DFT results

With PBE+D3(BJ), we obtain for quartz-type germanium(IV) oxide (remark: doubtful: it includes the strain energy of another functional's geometry) a formation energy per atom of -1.58 eV per atom. Experiment gives it a formation enthalpy of -551 kJ/mol (hexagonal, 298 K). Calculations on Ge₂Sc₂Se₅ [P3̄m1, #164] with DFT (LDA) (remark: doubtful: it includes the strain energy of another functional's geometry) yield a formation energy per atom of -1.00 eV per atom. With revPBE, we obtain for NaAlSi₂O₆ jadeite (remark: doubtful: it includes the strain energy of another functional's geometry) a formation energy per atom of -2.59 eV per atom. Experimentally, it has a formation enthalpy of -3.1217 eV/atom (jadeite, 298.15 K). With DFT (LDA), we obtain for WMoS4 [Cm] a formation energy per atom of -1.15 eV per atom. Calculations on an atomically thin sheet of ordered Hf₀.₇₅Ti₀.₂₅Se₂ [C2/m, #12] (1-layer) with PBE+D3(BJ) yield a formation energy per atom of -1.15 eV per atom. With r²SCAN+rVV10, we obtain for vanadium(III) oxide bromide [Pmmn, #59] (remark: doubtful: it includes the strain energy of another functional's geometry) a formation energy per atom of -2.10 eV per atom. With rVV10, we obtain for MnFeP₂Te₆ [R3, #146] (remark: doubtful) a formation energy per atom of 0.03 eV per atom. Calculations on Cr₂SiTe₆ [P3̄m1, #164] with rev-vdW-DF2 yield a formation energy per atom of -0.08 eV per atom. Calculations on YScP₂O₈ [I4̄m2, #119] with SevenNet-0 (machine-learned potential) yield a formation energy per atom of -2.99 eV per atom. Calculations on Na₂TaNbO₆ [R3, #146] with DFT-PBEsol (remark: doubtful: it includes the strain energy of another functional's geometry) yield a formation energy per atom of -2.62 eV per atom. With SevenNet-0 (machine-learned potential), we obtain for Hf₆C₅ [C2/m, #12] a formation energy per atom of -0.94 eV per atom. With DFT-PBEsol, we obtain for ordered NiSi₀.₅Ge₀.₅ [Pmc2₁, #26] a formation energy per atom of -0.47 eV per atom. Calculations on Al₃GaC₂O₂ [Pm, #6] with PBE+D3(BJ) yield a formation energy per atom of -0.98 eV per atom. With r²SCAN+D3(BJ), we obtain for a sheet of SnSTe [P3m1] (1 layer) a formation energy per atom of -0.18 eV per atom. With DFT-PBE, we obtain for Ta3NbC3 [R3m] (remark: doubtful: it includes the strain energy of another functional's geometry) a formation energy per atom of -0.62 eV per atom. With DFT-PBEsol, we obtain for FeCu₅PtNi [Amm2, #38] a formation energy per atom of 0.01 eV per atom. With PET-OMAD-S (machine-learned potential), we obtain for In₂GaAlSb₃As [Cm, #8] a formation energy per atom of -0.12 eV per atom. Calculations on orthorhombic zinc silicon nitride with DFT (r2SCAN) (remark: doubtful: it includes the strain energy of another functional's geometry) yield a formation energy per atom of -1.00 eV per atom. With PBE+D3(BJ), we obtain for an atomically thin sheet of scandium trichloride [R3̄, #148] (1-layer) a formation energy per atom of -2.19 eV per atom. Calculations on magnesium metasilicate [C2/m, #12] with PBE+D3(BJ) (remark: doubtful: it includes the strain energy of another functional's geometry) yield a formation energy per atom of -2.63 eV per atom. Experimentally, MgSiO3 (enstatite, Pbca) has a formation enthalpy of -1545.6 kJ/mol (298.15 K). Calculations on Zr₂Al [I4/mcm, #140] with DFT (r2SCAN) yield a formation energy per atom of -0.37 eV per atom. With DFT-PBE, we obtain for Cs3KLi2La2Cl12 [P-4m2] a formation energy per atom of -2.16 eV per atom. Calculations on Al4HfZrO10 [Amm2] with DFT-PBE (remark: doubtful: it includes the strain energy of another functional's geometry) yield a formation energy per atom of -3.11 eV per atom. With DFT (LDA), we obtain for ordered Sn₀.₂₅Si₀.₂₅Ge₀.₅ [R3m, #160] (remark: doubtful: it includes the strain energy of another functional's geometry) a formation energy per atom of 0.09 eV per atom.